First-principles data

Within detailed balance with unit sticking on rev-vdW-DF2, CH₂NH_ads on ruthenium (101̄1) (remark: this method missed its lab check on binding energies) is found to have a log10 of the rate constant for desorption in s⁻¹ at 200 °C of -7.9, a log10 of the rate constant for desorption in s⁻¹ at 300 °C of -3.4 and a log10 of the rate constant for desorption in s⁻¹ at 400 °C of -0.3.

the gas-phase reaction Al(N(CH3)2)Cl2 → Al(N(CH3)2)Cl + Cl was studied in ωB97M-V//PBE0-D3(BJ) (remark: not checked against measurements), where its reaction enthalpy at 298 K equals 505.8 kJ/mol.